Relaxed structures from a DFT study of these cases:
- a Ga vacancy with added 2 H near the interface of Al2O3 on GaN(0001)
- a Ga vacancy near the interface of Al2O3 on GaN(0001)

They can include metastable forms and reference structures, such as a clean host or a free molecule. Learned potentials proposed many of the starting structures, and made any amorphous part.

A periodic cell (Al52Ga74H6N75O79, charge +1), relaxed in r2SCAN:
286
Lattice="11.4785 0 0 -0.4415 11.47 0 -0.3313 -0.3754 23.6772" pbc="T T T"
N 7.861 5.508 0.03
N 0.797 10.098 0.037
N 8.74 2.468 0.103
N 2.526 4.014 0.058
N 10.951 4.797 0.133
N 6.965 8.566 0.145
N 6.539 0.183 0.22
N 0.332 1.701 0.182
N 4.751 6.273 0.174
N 1.682 7.074 0.246
N 3.907 9.37 0.197
N 10.041 7.851 0.29
N 9.157 10.915 0.259
Ga 5.16 1.493 0.665
Ga 2.154 2.208 0.692
Ga 7.352 3.752 0.672
Ga 4.307 4.477 0.747
Ga 2.545 10.635 0.75
Ga 8.296 0.743 0.845
Ga 10.472 3.021 0.775
Ga 1.227 5.256 0.797
Ga 9.571 6.023 0.806
Ga 6.556 6.765 0.778
Ga 3.477 7.579 0.823
Ga 0.34 8.368 0.837
Ga 5.672 9.841 0.825
Ga 10.965 11.351 0.795
Ga 8.683 9.109 0.878
N 5.177 1.467 2.646
N 2.099 2.228 2.657
N 10.487 2.999 2.719
N 7.38 3.756 2.663
N 4.296 4.511 2.704
N 1.218 5.288 2.732
N 9.597 6.043 2.746
N 6.52 6.811 2.731
N 3.427 7.579 2.75
N 2.531 10.641 2.707
N 10.943 11.397 2.735
N 8.273 0.715 2.769
N 0.345 8.353 2.764
N 8.711 9.121 2.798
N 5.643 9.877 2.754
Ga 3.422 0.964 3.319
Ga 0.34 1.723 3.349
Ga 5.626 3.238 3.326
Ga 6.49 0.206 3.359
Ga 8.707 2.511 3.356
Ga 2.534 4.004 3.353
Ga 10.931 4.784 3.378
Ga 7.829 5.525 3.362
Ga 4.751 6.295 3.358
Ga 1.662 7.068 3.395
Ga 10.047 7.832 3.387
Ga 6.947 8.593 3.405
Ga 3.866 9.371 3.36
Ga 0.782 10.131 3.405
Ga 9.165 10.911 3.396
N 6.481 0.207 5.309
N 3.407 0.974 5.268
N 0.319 1.732 5.306
N 8.703 2.507 5.308
N 5.619 3.253 5.286
N 2.518 4.021 5.31
N 10.921 4.8 5.327
N 7.826 5.549 5.312
N 4.74 6.319 5.313
N 1.651 7.073 5.33
N 10.04 7.845 5.323
N 6.945 8.617 5.348
N 3.863 9.37 5.304
N 9.157 10.919 5.345
N 0.771 10.132 5.353
Ga 8.246 0.721 5.936
Ga 5.157 1.48 5.94
Ga 2.088 2.234 5.937
Ga 10.47 3.018 5.935
Ga 7.375 3.774 5.946
Ga 4.293 4.53 5.917
Ga 2.548 10.655 5.911
Ga 11.379 -0.062 5.971
Ga 1.202 5.305 5.989
Ga 9.587 6.073 5.969
Ga 6.507 6.826 5.951
Ga 3.404 7.594 5.953
Ga 0.324 8.339 6.032
Ga 8.729 9.116 5.961
Ga 5.613 9.894 5.965
N 2.681 10.7 7.828
N 11.209 0.087 7.92
N 8.18 0.739 7.89
N 5.127 1.504 7.896
N 2.077 2.238 7.901
N 10.431 3.064 7.888
N 7.359 3.78 7.9
N 4.288 4.547 7.865
N 9.54 6.068 7.923
N 6.501 6.846 7.904
N 3.39 7.599 7.915
N 0.282 8.227 7.913
N 8.728 9.115 7.913
N 5.61 9.905 7.93
N 1.193 5.283 7.966
H 1.713 10.565 8.199
Ga 0.292 1.845 8.512
Ga 8.684 2.502 8.514
Ga 5.594 3.269 8.502
Ga 2.544 4.024 8.511
Ga 7.802 5.557 8.549
Ga 4.729 6.332 8.482
Ga 6.959 8.638 8.515
Ga 3.84 9.371 8.544
Ga 9.027 10.921 8.508
Ga 6.432 0.247 8.558
Ga 3.386 0.974 8.569
Ga 10.862 4.829 8.555
Ga 1.613 7.119 8.579
Ga 10.061 7.832 8.582
H 0.166 9.814 8.601
N 0.175 10.823 8.867
N 5.575 3.261 10.447
N 4.746 6.352 10.416
N 6.416 0.286 10.533
N 3.319 0.908 10.549
N 0.298 1.74 10.495
N 8.692 2.478 10.459
N 2.571 4.02 10.476
N 10.837 4.779 10.544
N 7.782 5.546 10.527
N 6.977 8.693 10.464
N 3.777 9.405 10.514
N 9.132 10.915 10.474
N 1.649 7.083 10.623
N 10.048 7.796 10.581
Ga -0.46 11.292 10.601
Ga 7.346 3.732 11.041
Ga 1.184 5.237 10.997
Ga 6.488 6.888 11.043
Ga 5.606 9.938 11.04
Ga 2.057 2.251 11.106
Ga 10.424 2.958 11.111
Ga 4.338 4.586 11.057
Ga 3.456 7.602 11.113
Ga 8.771 9.157 11.128
Ga 8.24 0.708 11.165
Ga 5.056 1.549 11.189
Ga 9.504 6.031 11.267
Ga 2.526 10.634 11.317
Ga 0.271 8.186 11.407
O 0.712 10.043 11.46
H 8.279 0.649 12.704
O 1.043 4.985 12.836
O 6.619 7.352 12.821
O 1.855 2.459 12.932
O 7.273 3.332 12.866
O 4.769 4.785 12.906
O 3.91 7.519 12.914
O 5.431 9.947 12.881
O 4.61 2.02 12.999
O 9.175 8.984 12.996
O 10.363 2.985 13.058
O 9.068 6.139 13.171
O 2.662 10.807 13.219
O 0.202 7.807 13.311
Al 8.165 7.661 13.638
Al 0.525 3.469 13.726
Al 5.592 3.339 13.756
Al 5.367 8.318 13.813
Al 8.701 2.869 13.874
Al 4.046 6.055 13.91
Al 0.845 6.295 13.977
Al 4.302 10.779 13.956
O 0.218 0.316 14.127
Al 2.987 2.323 14.31
Al 10.532 8.967 14.362
Al 1.329 11.069 14.458
O 2.455 6.139 14.749
O 8.655 1.297 14.787
O -0.265 5.218 14.91
O 7.021 8.544 14.853
O 5.419 0.535 14.997
O 4.129 3.577 15.011
Al 9.353 5.696 14.951
O 4.389 9.378 15.017
Al 10.257 0.466 15.108
O 5.113 6.799 15.073
O 6.656 2.949 15.21
O 1.401 2.963 15.237
O 8.966 3.985 15.166
O 9.655 7.578 15.207
O 0.698 9.566 15.276
O 9.456 10.21 15.307
O 2.881 0.766 15.358
Al 6.981 1.146 15.566
O 7.564 5.901 15.727
Al 7.946 9.607 15.963
Al 6.519 7.271 16.157
Al 7.466 4.168 16.301
O 10.713 1.509 16.515
Al 2.521 6.527 16.47
O 7.074 10.999 16.459
Al 4.462 0.861 16.556
Al 4.333 3.95 16.736
Al -0.082 5.228 16.687
Al 4.153 9.173 16.709
Al 0.896 2.211 16.763
O 0.79 6.746 16.788
O 2.694 8.227 16.814
Al 0.967 8.851 16.919
O 9.767 5.805 17.029
O 7.934 8.265 17.129
O 6.145 1.44 17.201
Al 9.557 7.581 17.166
O 3.794 2.379 17.34
O 5.926 4.48 17.378
O 3.19 5.2 17.403
O 5.357 8.017 17.372
O 0.24 3.72 17.512
O 10.733 8.874 17.465
O 4.009 10.763 17.486
O 8.586 3.717 17.722
Al 9.68 2.345 17.769
Al 7.143 0.312 18.008
O 1.577 1.42 18.202
O 8.658 1.033 18.424
O 1.546 9.778 18.456
Al 9.081 5.241 18.717
O 9.683 7.195 19.048
Al 3.341 2.313 19.068
Al 5.086 7.659 19.089
Al 10.311 9.331 19.143
Al 1.583 -0.069 19.201
Al 5.896 4.618 19.212
O 10.588 2.195 19.315
O 5.956 10.798 19.256
O -0.593 11.038 19.28
Al 0.329 3.483 19.42
O 2.163 3.679 19.419
Al 2.924 5.328 19.394
O 4.646 5.991 19.399
O 1.653 6.636 19.428
O 3.765 8.807 19.425
O 8.715 10.113 19.37
Al 4.142 10.639 19.403
O 10.726 4.95 19.47
Al 9.888 0.507 19.615
O 3.435 0.562 19.609
O 4.838 3.251 19.695
O 7.552 5.151 19.683
Al 1.956 8.436 19.674
Al -0.216 6.668 19.861
O 6.517 8.083 19.943
Al 7.148 9.667 19.866
O 0.121 8.493 20.107
O 1.606 -0.313 21.123
O 9.32 0.661 21.335
O 6.749 2.085 21.318
O 0.512 3.587 21.317
O 3.041 5.156 21.31
O 4.009 10.606 21.343
O 3.395 2.272 21.511
O 5.812 4.783 21.517
O 2.056 8.63 21.483
Al 5.259 2.938 21.572
O 8.972 3.859 21.572
O 10.784 6.315 21.583
O 7.256 9.761 21.63
Al 3.177 0.439 21.688
Al 7.608 5.134 21.663
O 8.026 6.918 21.715
O 4.838 7.636 21.733
O 10.033 9.278 21.734
Al 2.233 3.641 21.847
Al 0.488 9.581 21.786
Al 8.352 2.145 21.902
Al 10.607 4.518 21.944
Al 6.64 8.072 21.897
Al 4.482 5.896 22.002
Al 3.677 8.992 22.032
Al 9.625 7.539 22.147
Al 8.774 10.506 22.117
H -0.023 1.311 22.838
H 6.243 -0.227 22.876
H 1.352 6.729 22.904
N 3.091 0.518 23.645
N 5.258 2.875 23.627

A periodic cell (Al52Ga74H6N75O79, charge +4, net moment 1 μB), relaxed in r2SCAN:
286
Lattice="11.4785 0 0 -0.4415 11.47 0 -0.3313 -0.3754 23.6772" pbc="T T T"
N 7.86 5.507 0.036
N 8.74 2.468 0.101
N 2.53 4.017 0.059
N 10.951 4.798 0.132
N 0.8 10.098 0.054
N 6.539 0.181 0.226
N 0.336 1.701 0.193
N 4.753 6.273 0.177
N 1.685 7.072 0.25
N 6.964 8.565 0.15
N 3.91 9.368 0.199
N 10.041 7.849 0.294
N 9.16 10.917 0.27
Ga 5.165 1.494 0.657
Ga 2.164 2.211 0.671
Ga 7.353 3.751 0.66
Ga 4.312 4.477 0.735
Ga 2.555 10.636 0.733
Ga 8.293 0.748 0.83
Ga 10.469 3.026 0.754
Ga 1.229 5.253 0.782
Ga 9.57 6.02 0.792
Ga 6.558 6.763 0.766
Ga 3.481 7.579 0.812
Ga 0.341 8.36 0.821
Ga 5.673 9.84 0.817
Ga 10.968 11.351 0.786
Ga 8.682 9.105 0.862
N 5.184 1.466 2.656
N 2.116 2.232 2.653
N 10.486 3.005 2.714
N 7.388 3.752 2.669
N 4.305 4.512 2.706
N 1.222 5.285 2.732
N 9.6 6.04 2.749
N 6.525 6.809 2.734
N 2.546 10.643 2.709
N 8.273 0.718 2.771
N 3.432 7.581 2.755
N 0.347 8.342 2.767
N 8.712 9.114 2.799
N 5.647 9.877 2.762
N 10.949 11.4 2.759
Ga 6.494 0.207 3.349
Ga 3.431 0.966 3.304
Ga 0.356 1.755 3.291
Ga 8.712 2.511 3.344
Ga 5.634 3.239 3.312
Ga 2.548 4.009 3.331
Ga 7.831 5.519 3.344
Ga 4.758 6.294 3.339
Ga 3.874 9.37 3.348
Ga 0.808 10.115 3.345
Ga 9.148 10.904 3.341
Ga 10.935 4.786 3.358
Ga 1.673 7.058 3.371
Ga 10.044 7.824 3.359
Ga 6.945 8.587 3.389
N 6.499 0.206 5.322
N 3.413 0.972 5.281
N 0.343 1.762 5.283
N 8.719 2.495 5.322
N 5.629 3.253 5.288
N 2.531 4.028 5.307
N 10.928 4.797 5.33
N 7.832 5.541 5.312
N 4.744 6.325 5.308
N 1.655 7.071 5.333
N 10.04 7.839 5.328
N 3.863 9.377 5.317
N 0.786 10.119 5.342
N 9.156 10.907 5.344
N 6.951 8.615 5.351
Ga 11.383 -0.037 5.671
Ga 8.259 0.718 5.928
Ga 5.171 1.485 5.92
Ga 2.113 2.252 5.914
Ga 10.476 3.022 5.919
Ga 7.385 3.767 5.936
Ga 4.309 4.537 5.897
Ga 9.585 6.057 5.944
Ga 6.512 6.816 5.928
Ga 3.417 7.593 5.937
Ga 0.323 8.323 5.933
Ga 8.725 9.105 5.939
Ga 5.622 9.893 5.947
Ga 2.559 10.663 5.897
Ga 1.211 5.295 5.964
N 0.055 0.195 7.818
N 8.241 0.711 7.918
N 5.134 1.498 7.888
N 2.122 2.281 7.902
N 10.45 3.055 7.899
N 7.387 3.76 7.903
N 4.313 4.559 7.855
N 9.556 6.07 7.915
N 6.511 6.823 7.891
N 3.397 7.611 7.913
N 0.286 8.203 7.906
N 8.718 9.083 7.92
N 5.614 9.911 7.927
N 2.626 10.702 7.868
N 1.192 5.298 7.962
H 1.717 10.412 8.206
H 0.445 9.136 8.27
Ga 8.701 2.499 8.548
Ga 5.609 3.274 8.497
Ga 2.59 4.074 8.521
Ga 4.745 6.333 8.485
Ga 6.908 8.588 8.517
Ga 6.416 0.252 8.563
Ga 3.407 1 8.585
Ga 0.394 2.068 8.614
Ga 10.864 4.846 8.572
Ga 7.809 5.542 8.554
Ga 1.677 7.068 8.606
Ga 10.006 7.794 8.626
Ga 3.859 9.372 8.555
N -0.361 10.84 8.661
Ga 8.743 10.772 8.703
N 5.58 3.272 10.432
N 4.755 6.366 10.415
N 6.415 0.291 10.527
N 3.313 0.932 10.547
N 0.316 1.751 10.533
N 8.703 2.475 10.484
N 2.576 4.043 10.481
N 10.846 4.787 10.548
N 7.793 5.554 10.526
N 6.976 8.706 10.459
N 3.782 9.418 10.509
N 1.653 7.109 10.611
N 10.046 7.801 10.591
N 9.119 10.909 10.571
Ga -0.123 -0.057 10.91
Ga 1.192 5.26 11.023
Ga 7.342 3.748 11.051
Ga 4.356 4.601 11.074
Ga 6.492 6.886 11.074
Ga 3.471 7.615 11.129
Ga 5.604 9.944 11.066
Ga 8.177 0.754 11.237
Ga 5.065 1.57 11.196
Ga 2.105 2.293 11.178
Ga 10.408 2.999 11.176
Ga 8.742 9.108 11.211
O 0.699 10.085 11.226
Ga 9.502 6.023 11.313
Ga 2.55 10.656 11.312
Ga 0.268 8.191 11.421
H 8.251 0.594 12.755
O 1.033 5.051 12.84
O 6.653 7.382 12.828
O 7.263 3.321 12.851
O 4.778 4.792 12.908
O 3.931 7.531 12.91
O 5.418 9.969 12.891
O 4.604 2.023 12.967
O 1.816 2.513 12.967
O 9.172 8.984 13.022
O 10.348 3.002 13.081
O 9.086 6.128 13.182
O 2.624 10.78 13.194
O 0.224 7.865 13.305
Al 8.184 7.648 13.711
Al 5.576 3.328 13.768
Al 0.483 3.575 13.795
Al 5.382 8.333 13.843
Al 8.656 2.878 13.918
Al 4.059 6.068 13.917
O 0.14 0.179 13.953
Al 0.855 6.348 14.015
Al 4.27 10.785 13.971
Al 2.93 2.349 14.366
Al 10.527 9.009 14.406
Al 1.295 11.059 14.442
O 2.473 6.154 14.746
O 8.643 1.277 14.764
O -0.24 5.183 14.897
O 7.017 8.556 14.873
O 5.378 0.56 14.997
O 4.132 3.565 15.011
Al 9.361 5.688 14.993
O 4.375 9.386 15.023
Al 10.244 0.454 15.071
O 5.127 6.812 15.068
O 6.688 2.944 15.185
O 8.983 3.98 15.192
O 9.651 7.579 15.19
O 2.817 0.761 15.333
O 1.389 2.983 15.262
O 0.681 9.586 15.299
O 9.439 10.212 15.339
Al 6.965 1.133 15.57
O 7.566 5.903 15.709
Al 7.929 9.613 16.002
Al 6.519 7.269 16.18
Al 7.465 4.169 16.317
O 10.74 1.493 16.465
Al 2.53 6.537 16.475
O 7.036 11.001 16.46
Al 4.461 0.866 16.58
Al 4.326 3.952 16.745
Al -0.067 5.217 16.695
O 0.787 6.748 16.726
Al 4.15 9.181 16.724
Al 0.905 2.206 16.788
O 2.689 8.236 16.82
Al 0.969 8.861 16.939
O 9.778 5.799 16.997
O 7.931 8.25 17.139
O 6.138 1.458 17.198
Al 9.553 7.569 17.197
O 3.771 2.378 17.329
O 5.924 4.483 17.368
O 3.182 5.199 17.397
O 5.35 8.017 17.378
O 0.218 3.704 17.517
O 10.73 8.86 17.473
O 4.002 10.772 17.494
Al 9.699 2.348 17.747
O 8.591 3.718 17.725
Al 7.136 0.332 18.017
O 1.583 1.426 18.224
O 8.674 1.028 18.389
O 1.538 9.781 18.467
Al 9.084 5.235 18.73
O 9.669 7.144 19.04
Al 3.33 2.314 19.071
Al 5.083 7.662 19.1
Al 10.327 9.364 19.141
Al 1.588 -0.065 19.22
Al 5.89 4.619 19.211
O 10.586 2.191 19.304
O 5.958 10.809 19.261
O -0.589 11.056 19.281
Al 0.326 3.472 19.434
O 2.157 3.684 19.424
Al 2.917 5.334 19.4
O 4.641 5.991 19.398
O 1.642 6.64 19.407
O 3.761 8.811 19.434
O 8.721 10.114 19.373
Al 4.147 10.642 19.419
O 10.731 4.938 19.48
Al 9.884 0.516 19.61
O 3.436 0.563 19.622
O 4.832 3.249 19.683
O 7.545 5.145 19.684
Al 1.95 8.435 19.68
Al -0.222 6.662 19.863
O 6.516 8.091 19.947
Al 7.15 9.676 19.872
O 0.105 8.49 20.106
O 1.606 -0.314 21.136
O 9.319 0.664 21.334
O 6.743 2.078 21.319
O 0.508 3.571 21.328
O 3.03 5.167 21.313
O 4.011 10.606 21.354
O 3.4 2.277 21.519
O 5.806 4.777 21.521
O 2.047 8.624 21.49
Al 5.255 2.936 21.56
O 8.968 3.859 21.575
Al 7.604 5.132 21.649
O 10.785 6.315 21.588
O 7.26 9.763 21.639
Al 3.182 0.442 21.683
O 8.024 6.916 21.721
O 4.838 7.635 21.737
Al 2.232 3.644 21.839
O 10.039 9.282 21.755
Al 0.484 9.581 21.79
Al 8.349 2.145 21.892
Al 10.604 4.517 21.934
Al 6.64 8.073 21.89
Al 4.48 5.896 21.997
Al 3.675 8.989 22.025
Al 9.624 7.539 22.144
Al 8.778 10.51 22.117
H -0.02 1.306 22.848
H 6.241 -0.23 22.881
H 1.358 6.727 22.907
N 3.097 0.52 23.649
N 5.262 2.873 23.636

A periodic cell (Al52Ga74H6N75O79, charge +3), relaxed in r2SCAN:
286
Lattice="11.4785 0 0 -0.4415 11.47 0 -0.3313 -0.3754 23.6772" pbc="T T T"
N 7.86 5.507 0.035
N 8.74 2.467 0.104
N 2.529 4.017 0.059
N 10.951 4.798 0.132
N 0.799 10.099 0.05
N 6.539 0.182 0.225
N 0.336 1.703 0.188
N 4.751 6.275 0.177
N 6.963 8.566 0.15
N 3.907 9.37 0.199
N 1.683 7.076 0.251
N 10.04 7.85 0.296
N 9.158 10.916 0.268
Ga 5.164 1.494 0.662
Ga 2.161 2.211 0.679
Ga 7.354 3.751 0.666
Ga 4.311 4.477 0.739
Ga 2.55 10.637 0.742
Ga 8.295 0.746 0.838
Ga 10.471 3.024 0.762
Ga 1.228 5.256 0.785
Ga 9.57 6.02 0.796
Ga 6.557 6.763 0.769
Ga 3.479 7.58 0.817
Ga 0.34 8.366 0.83
Ga 5.671 9.841 0.82
Ga 10.966 11.354 0.789
Ga 8.681 9.108 0.869
N 5.184 1.465 2.655
N 2.112 2.233 2.655
N 10.489 3.002 2.715
N 7.388 3.75 2.668
N 4.305 4.512 2.704
N 1.221 5.289 2.73
N 9.598 6.038 2.747
N 6.523 6.807 2.731
N 2.537 10.645 2.712
N 10.945 11.402 2.746
N 8.276 0.714 2.772
N 3.429 7.583 2.755
N 0.344 8.351 2.77
N 8.709 9.115 2.8
N 5.641 9.878 2.76
Ga 3.43 0.967 3.31
Ga 0.353 1.743 3.316
Ga 5.633 3.239 3.317
Ga 2.545 4.011 3.333
Ga 7.83 5.518 3.349
Ga 4.754 6.295 3.344
Ga 6.496 0.206 3.354
Ga 8.714 2.507 3.35
Ga 10.935 4.784 3.362
Ga 1.668 7.064 3.377
Ga 10.042 7.824 3.363
Ga 6.94 8.587 3.389
Ga 3.867 9.374 3.355
Ga 0.791 10.13 3.372
Ga 9.159 10.904 3.366
N 6.499 0.203 5.32
N 3.417 0.973 5.279
N 0.347 1.758 5.287
N 8.721 2.489 5.321
N 5.63 3.252 5.288
N 2.533 4.039 5.3
N 10.929 4.798 5.326
N 7.829 5.538 5.312
N 4.738 6.327 5.307
N 1.648 7.078 5.335
N 10.037 7.833 5.324
N 6.935 8.609 5.342
N 3.853 9.382 5.319
N 9.155 10.896 5.344
N 0.768 10.133 5.351
Ga 11.366 -0.028 5.823
Ga 8.264 0.706 5.938
Ga 5.175 1.481 5.927
Ga 2.119 2.26 5.915
Ga 10.484 3.019 5.922
Ga 7.389 3.76 5.941
Ga 4.31 4.538 5.903
Ga 9.585 6.054 5.948
Ga 6.507 6.813 5.933
Ga 3.411 7.597 5.942
Ga 0.315 8.336 5.937
Ga 8.71 9.094 5.933
Ga 2.543 10.668 5.904
Ga 1.21 5.3 5.968
Ga 5.614 9.893 5.953
N 0.061 0.269 7.818
N 8.263 0.68 7.917
N 5.157 1.491 7.89
N 2.18 2.324 7.886
N 10.468 3.055 7.891
N 7.398 3.745 7.904
N 4.328 4.566 7.856
N 9.557 6.057 7.914
N 6.502 6.809 7.892
N 3.39 7.616 7.916
N 0.271 8.225 7.909
N 8.666 9.024 7.895
N 5.598 9.907 7.928
N 2.606 10.716 7.873
N 1.194 5.315 7.962
H 1.685 10.459 8.208
H 0.368 9.175 8.257
Ga 8.725 2.474 8.537
Ga 5.618 3.27 8.498
Ga 2.601 4.092 8.52
Ga 4.74 6.336 8.488
Ga 6.89 8.58 8.519
Ga 6.448 0.242 8.565
Ga 3.42 1.014 8.58
Ga 0.439 2.03 8.558
Ga 10.869 4.833 8.569
Ga 7.81 5.532 8.552
Ga 1.663 7.089 8.606
Ga 9.988 7.79 8.613
Ga 3.841 9.383 8.558
Ga 8.836 10.723 8.649
N 10.927 10.865 8.7
N 5.584 3.269 10.436
N 4.75 6.364 10.418
N 6.414 0.288 10.531
N 3.318 0.931 10.545
N 0.334 1.77 10.494
N 8.709 2.47 10.475
N 2.583 4.049 10.481
N 10.846 4.787 10.547
N 7.791 5.548 10.526
N 6.964 8.691 10.463
N 3.776 9.419 10.513
Ga -0.093 -0.092 10.649
N 1.649 7.107 10.611
N 10.039 7.801 10.583
N 9.083 10.9 10.559
Ga 7.353 3.736 11.047
Ga 1.191 5.256 11.015
Ga 10.428 2.979 11.147
Ga 4.357 4.598 11.072
Ga 6.49 6.88 11.071
Ga 3.466 7.615 11.127
Ga 5.602 9.942 11.059
Ga 8.195 0.736 11.219
Ga 5.066 1.563 11.195
Ga 2.096 2.289 11.156
Ga 8.738 9.117 11.201
O 0.705 10.072 11.222
Ga 9.504 6.022 11.3
Ga 2.536 10.656 11.313
Ga 0.264 8.2 11.408
H 8.246 0.629 12.746
O 1.038 5.038 12.838
O 6.641 7.366 12.834
O 7.273 3.324 12.857
O 4.783 4.79 12.909
O 3.923 7.525 12.913
O 5.417 9.96 12.889
O 4.613 2.019 12.977
O 1.837 2.511 12.957
O 9.168 8.976 13.022
O 10.361 3.001 13.067
O 9.085 6.128 13.179
O 2.626 10.785 13.201
O 0.217 7.855 13.298
Al 8.177 7.644 13.698
Al 5.585 3.33 13.764
Al 0.5 3.547 13.775
Al 5.375 8.329 13.836
Al 8.683 2.872 13.897
Al 4.056 6.06 13.916
Al 0.853 6.339 13.999
Al 4.276 10.786 13.966
O 0.184 0.253 14.07
Al 2.946 2.341 14.354
Al 10.528 8.995 14.397
Al 1.311 11.062 14.467
O 2.467 6.152 14.746
O 8.652 1.286 14.778
O -0.24 5.192 14.9
O 7.015 8.553 14.871
O 5.403 0.548 14.996
O 4.13 3.572 15.01
Al 9.364 5.686 14.981
O 4.374 9.384 15.021
Al 10.252 0.462 15.106
O 5.119 6.808 15.075
O 6.674 2.947 15.196
O 8.979 3.98 15.181
O 9.654 7.576 15.197
O 2.862 0.758 15.343
O 1.391 2.968 15.258
O 0.691 9.567 15.294
O 9.445 10.21 15.333
Al 6.976 1.139 15.57
O 7.567 5.905 15.71
Al 7.934 9.611 15.992
Al 6.518 7.269 16.175
Al 7.465 4.17 16.308
O 10.718 1.509 16.504
Al 2.533 6.535 16.473
O 7.056 11.003 16.467
Al 4.464 0.864 16.569
Al 4.329 3.952 16.741
Al -0.065 5.226 16.692
O 0.791 6.755 16.745
Al 4.152 9.18 16.721
Al 0.893 2.214 16.788
O 2.695 8.232 16.825
Al 0.968 8.847 16.934
O 9.779 5.798 17.003
O 7.932 8.253 17.137
O 6.142 1.453 17.2
Al 9.553 7.57 17.189
O 3.783 2.379 17.333
O 5.925 4.487 17.37
O 3.184 5.199 17.399
O 5.354 8.02 17.379
O 0.24 3.723 17.523
O 10.73 8.862 17.472
O 4.007 10.77 17.493
O 8.585 3.723 17.725
Al 9.678 2.348 17.768
Al 7.134 0.326 18.019
O 1.582 1.425 18.216
O 8.659 1.034 18.419
O 1.538 9.779 18.464
Al 9.083 5.242 18.728
O 9.669 7.15 19.041
Al 3.336 2.314 19.069
Al 5.083 7.662 19.098
Al 10.326 9.361 19.14
Al 1.589 -0.065 19.213
Al 5.892 4.62 19.21
O 10.586 2.197 19.312
O 5.957 10.803 19.263
O -0.589 11.056 19.28
Al 0.329 3.478 19.432
O 2.162 3.681 19.429
Al 2.919 5.332 19.399
O 4.642 5.991 19.399
O 1.642 6.638 19.415
O 3.761 8.81 19.435
O 8.722 10.113 19.374
Al 4.145 10.641 19.416
O 10.726 4.939 19.485
Al 9.886 0.516 19.618
O 3.435 0.563 19.618
O 4.837 3.25 19.688
O 7.546 5.148 19.686
Al 1.95 8.435 19.679
Al -0.223 6.664 19.865
O 6.516 8.088 19.948
Al 7.151 9.671 19.871
O 0.106 8.49 20.105
O 1.606 -0.313 21.133
O 9.322 0.663 21.339
O 6.745 2.079 21.322
O 0.51 3.576 21.326
O 3.033 5.166 21.314
O 4.009 10.606 21.352
O 3.401 2.276 21.519
O 5.806 4.779 21.523
O 2.047 8.626 21.488
Al 5.258 2.936 21.565
O 8.968 3.859 21.576
O 10.784 6.317 21.589
O 7.26 9.762 21.637
Al 3.18 0.441 21.687
Al 7.604 5.133 21.655
O 8.025 6.918 21.722
O 4.837 7.636 21.737
Al 2.234 3.643 21.841
O 10.038 9.281 21.751
Al 0.484 9.582 21.791
Al 8.35 2.145 21.898
Al 10.604 4.518 21.936
Al 6.639 8.074 21.894
Al 4.48 5.897 22
Al 3.673 8.99 22.028
Al 9.624 7.54 22.148
Al 8.777 10.509 22.119
H -0.02 1.31 22.843
H 6.243 -0.228 22.881
H 1.354 6.733 22.908
N 3.095 0.52 23.65
N 5.262 2.873 23.635
